First-principles data

DFT-HSE06 run on hcp Sn [P63/mmc], (11-20) surface, 10.1 Å film (remark: doubtful: it includes the strain energy of another functional's geometry) finished: surface formation energy = 0.41 J m-2 [experiment: Sn (I41/amd): mean surface energy 0.685 J/m² (solid-vapour, at the melting point)]
MS1 run on Ag₂TeS₂Se [Cmc2₁], (010) slab, 8.4 Å film (remark: doubtful: it includes the strain energy of another functional's geometry) finished: surface formation energy = 0.01 J m-2
PET-OMat-S (machine-learned potential) run on Mg₃BN₃ [P6₃/m], (0001) slab, 8.9 Å film finished: surface formation energy = 0.63 J m-2
SCAN run on AlSiP3 [Pnma], (100) surface, 11.7 Å film (remark: doubtful: it includes the strain energy of another functional's geometry) finished: surface formation energy = 0.94 J m-2